DFT results

cubic LaB6 [Pm-3m], constrained to the CaB6 lattice by PET-OMat-S (machine-learned potential) -> longitudinal sound speed in the polycrystalline material 8.415 km/s, aggregate shear-wave velocity V_S 5.080 km/s, elastic Debye temperature θ_D 771.6 K [experimental value: unstrained LaB6 (Pm-3m): Debye temperature 710 K (diffraction, x-ray)]
tetragonal SrAu3Ga [I4mm] by PBEsol -> E_form -0.53 eV per atom